{"formula": "B1 zinc telluride", "xc": "r²SCAN+D3(BJ)", "remark": "doubtful: it includes the strain energy of another functional's geometry", "enthalpy of formation [eV/atom]": -0.23, "observed": "ZnTe (zincblende, F-43m): formation enthalpy = -119.2 kJ/mol, or -0.6177 eV/atom (298 K)"}
{"formula": "Fe2Ni", "sg": "No. 139", "xc": "PW91", "enthalpy of formation [eV/atom]": -0.03}
{"formula": "fluorite-type PtSn2", "sg": "No. 225", "xc": "DFT (PBEsol)", "enthalpy of formation [eV/atom]": -0.48}
{"formula": "ordered ReS1.5Te0.5", "sg": "No. 156", "xc": "DFT (PBE)", "remark": "doubtful: it includes the strain energy of another functional's geometry", "enthalpy of formation [eV/atom]": -0.14}